DFT results

formula & system & functional & remark & result \\
\hline
adsorbate-free wurtzite-type ZnO(10-10) & Ti atom (in C9H21O3Ti; bonded to 3 O, and to 2 O and Zn of the surface) of the adsorbed product of the step Ti(OiPr)4 → Ti(OiPr)3* + OiPr*, adsorbate coverage of 0.75 per nm² & r²SCAN+rVV10 & the product may have lower forms & shortest Ti-O bond distance 1.77 Å; maximum bond distance r$_{max}$(Ti–O) 1.96 Å; min. Ti-O bond length (to surface) 1.96 Å; longest Ti–O bond length to the surface 2.02 Å; adsorbate–substrate bond distance d(Ti–Zn) 2.62 Å; vertical offset Δz from the highest non-H atom of the pre-adsorption surface 1.3 Å \\
TiO$_2$(001) (anatase, hydroxylated, terminal OH at 4.7 nm⁻²) & surface Ti atom (bonded to 5 O, and to N of the adsorbate; 1.5 Å below the adsorbate-free surface's top heavy atom) beside intact adsorbed imidazole, adsorbate coverage of 0.78 per nm² & r²SCAN+rVV10 & the real surface's full reconstruction is left out & shortest Ti-O bond distance 1.83 Å; maximum bond distance r$_{max}$(Ti–O) 2.02 Å; Ti–N(ads) bond length 2.23 Å \\
bare Ru(0001) & Ti atom (bonded to 4 O) of intact adsorbed Ti(OiPr)4, coverage 0.63 per nm² & r²SCAN+rVV10 & - & shortest Ti-O bond distance 1.81 Å; maximum bond distance r$_{max}$(Ti–O) 1.88 Å; vertical offset Δz from the highest non-H atom of the pre-adsorption surface 2.5 Å \\